[PW91] ordered In0.4Ga0.6Sb in R3m (remark: doubtful): density of states N(E) averaged over approximately EF ± 0.2 eV = 0.033 states/eV per atom
[optB86b-vdW] WReS4 in P-6m2, at 1 GPa: density of states N(E) averaged over approximately EF ± 0.2 eV = 0.542 states/eV per atom, spin polarization near EF = 17.60 %, maximum site-projected spin moment = 0.410 μB